First-principles data

Within r2SCAN+rVV10 on rev-vdW-DF2 geometries, an ordered monolayer of the alcohol C10H5F17O (R-OH → RO* + H*, R = 1H,1H,2H,2H-perfluorodecyl, H* on a surface anion) on unmodified MgO (100) surface (remark: this kind of calculation missed its lab check; at one density or more, protons moved, so the layer isn't quite the equation's product) is found to have a grafting density σ with minimum energy per molecule (σ = 2.84, 3.25 or 3.79) of 3.25 molecules/nm².